Simulation summary

baddeleyite (ZrO$_2$), oxygen vacancy, charge state +2, at the O site coordinated by 3 Zr at 2.05–2.16 Å
functional: r2SCAN
Bader atomic charge at a single Zr site (distance to defect centre: 4.6 Å): 2.67 e

the gas-phase dissociation Ta(NEtMe)2⁻ → Ta(NEtMe)⁻ + NEtMe
functional: ωB97M-V//ωB97X-D3(BJ)
remark: not checked against measurements; a ground state's spin is unsure
dissociation energy at 0 K: 3.82 eV